Calculated properties

formula & symmetry & system & theory & remark & surface energy [J/m²] & experimental value \\
\hline
rock-salt TaC & - & (110) surface, 7.8 Å thick & r2SCAN & - & 3.50 & TaC (phase not stated): mean surface energy 1.29 J/m² (1373 K) \\
Ni1 Pt1 & P-6m2 & (11-20) surface, 9.4 Å thick & r2SCAN & doubtful: it includes the strain energy of another functional's geometry & 1.96 & - \\
Cs1 F1 La1 N1 & R3m & (11-20) surface, 5.8 Å thick & RPBE & - & 0.44 & - \\
C1 N2 Ti2 Zr1 & P3m1 & (11-20) surface, 4.6 Å thick & PET-OMat-S (machine-learned potential) & - & 2.85 & - \\